Simulation summary

We ran PET-OMat-S (machine-learned potential) on K4Cd4As2BiSb (I4mm) (-1.2% biaxial strain in the (110) plane) and found that its total energy per atom referenced to zero strain is 1.291 meV/atom and its mean in-plane stress (negative in compression) is -0.564 GPa.